Meep, on r2SCAN+U with the gap of HSE06 run on Li2CuW2O8 (P-1) finished: 248 nm extinction ratio as a wire-grid polarizer = 3.2 dB, WGP transmission T (λ = 248 nm) = 89 %
an index that was given by hand run on SrZnBi₂ (#139), gap: HSE06, wavelength: 248, period: 100, width: 30, height: 150 (remark: with an index that was given by hand) finished: 248 nm extinction ratio as a wire-grid polarizer = 18.8 dB, WGP transmission T (λ = 248 nm) = 50 %, index of refraction of the film at 248 nm = 0.89, k_film(248 nm) = 2.52
Meep, on r2SCAN+rVV10 with the gap of HSE06 run on PbSnTe2 (P4/mmm) finished: 248 nm extinction ratio as a wire-grid polarizer = 10.5 dB, WGP transmission T (λ = 248 nm) = 41 %
Meep, on r2SCAN+U with the gap of HSE06 run on trirutile NiSb₂O₆ finished: 248 nm extinction ratio as a wire-grid polarizer = 6.9 dB, WGP transmission T (λ = 248 nm) = 77 %